Computed values

| Compound | Symmetry | Case | Functional | Electron work function [eV] |
|---|---|---|---|---|
| hexagonal LaRh3B2(10-11) slab | P6/mmm | - | r2SCAN | 3.32 |
| cubic Ti2NbPd(210) slab | Fm-3m | - | r2SCAN | 3.83 |
| tetragonal Li4PdAl3(112) slab | P-4m2 | - | r2SCAN | 3.97 |
| A15 Ti3Pt(321) slab | - | - | r2SCAN | 3.68 |
| monoclinic Gd3Co2Ge4(100) slab | C2/m | - | r2SCAN | 2.85 |
| tetragonal ScAu8(411) slab | I4/mmm | - | r2SCAN | 4.81 |
| tetragonal CaGeN(111) slab | P4/nmm | - | r2SCAN+rVV10 | 3.23 |
| MnCuGa | P63/mmc | (0001) surface | r2SCAN | 3.74 |
| monoclinic Fe7Ni3(510) slab | C2/m | - | r2SCAN | 4.78 |
| tetragonal CoZn3(213) slab | I4/mmm | - | r2SCAN | 4.38 |
| V3Ru4Si | R-3m | (02-21) surface | r2SCAN | 4.24 |
| ScAu2Al | Fm-3m | (211) surface | r2SCAN | 3.99 |
| tetragonal Nb8Mn(411) slab | I4/mmm | - | r2SCAN | 4.16 |
| triclinic Na13Pb2(131) slab | P-1 | - | r2SCAN | 2.68 |
| monoclinic Ca2PtSi2(20-1) slab | C2/m | - | r2SCAN | 2.47 |
| hexagonal Nb2Co3Ga(10-11) slab | P63/mmc | - | r2SCAN | 3.96 |